DFT results

At the r2SCAN, from the optical spectrum level, MoNi8 in I4/mmm shows an intraband plasma energy ħω_p of 3.83 eV.
At the r2SCAN, from the optical spectrum level, tetragonal Y5GaSn2 in I4/mcm shows an intraband plasma energy ħω_p of 1.87 eV.
At the r2SCAN, from the optical spectrum level, orthorhombic ScAlGe in Cmcm shows an intraband plasma energy ħω_p of 4.08 eV.
According to r2SCAN, from the optical spectrum, hexagonal Y3Si5 in P-62c has an intraband plasma energy ħω_p of 3.10 eV.
At the r2SCAN, from the optical spectrum level, tetragonal BaAgO2 in P4/mmm shows an intraband plasma energy ħω_p of 4.29 eV.
At the r2SCAN, from the optical spectrum level, tetragonal Zr5Zn4 in I4/mmm shows an intraband plasma energy ħω_p of 2.42 eV.
At the r2SCAN, from the optical spectrum level, orthorhombic Mn3Al2B2 in Cmmm shows an intraband plasma energy ħω_p of 3.27 eV.
According to r2SCAN, from the optical spectrum, Zr8C3N2 in C2/m has an intraband plasma energy ħω_p of 2.83 eV.
At the r2SCAN+rVV10, from the optical spectrum level, Ti3Te2 in I4/mmm shows an intraband plasma energy ħω_p of 1.97 eV.
At the r2SCAN, from the optical spectrum level, monoclinic Ti8C4N3 in C2/m shows an intraband plasma energy ħω_p of 3.58 eV.
According to r2SCAN, from the optical spectrum, CaTaB4 in P6/mmm has an intraband plasma energy ħω_p of 4.56 eV.
According to r2SCAN+rVV10, from the optical spectrum, orthorhombic Mn3Pd7 in Cmmm has an intraband plasma energy ħω_p of 4.23 eV.
At the r2SCAN, from the optical spectrum level, hexagonal Sc3InN2 in P63/mmc shows an intraband plasma energy ħω_p of 4.12 eV.
At the r2SCAN, from the optical spectrum level, Sc5NiPb3 in P63/mcm shows an intraband plasma energy ħω_p of 2.20 eV.
According to r2SCAN, from the optical spectrum, orthorhombic Sc3Cu4Ge4 in Immm has an intraband plasma energy ħω_p of 3.13 eV.
At the r2SCAN, from the optical spectrum level, monoclinic UFeGe shows an intraband plasma energy ħω_p of 1.17 eV.